| crystal | case | method | remark | result |
|---|---|---|---|---|
| YAG (Al5Y3O12) | Rh substituting for Y | r2SCAN with HSE06 band edges | less sure for a partly filled d or f shell; the host's gap may be too narrow | (2+/+) CTL above the VBM 0.92 eV; (2+/+) CTL below the CBM 5.33 eV; (+/0) CTL above the VBM 2.04 eV; donor ionization energy (+/0) 4.21 eV; acceptor ionization energy (0/-) 3.07 eV; (0/-) CTL below the CBM 3.18 eV |
| metal-ferroelectric-metal stack of (111)-oriented Pca2_1 Hf0.5Zr0.5O2 and Rh(111) electrodes at zero bias | 6 cation planes thick, ordered alloy, fcc Rh strained to fit the film, abrupt single-domain model, polarization counted from cubic fluorite, with 1 O removed for each outermost cation at its top interface, polarized away from the top interface | r2SCAN+rVV10 | not checked against measurements | polarisation perpendicular to the film for its central atomic structure at E = 0, relative to Fm-3m fluorite 37.2 μC/cm2; D (mid-film) 38.7 μC/cm2; out-of-plane strain at the film centre with respect to bulk constrained to the same in-plane lattice -0.1 %; average out-of-plane polar off-centering of cations relative to anions in the bulk 0.17 Å |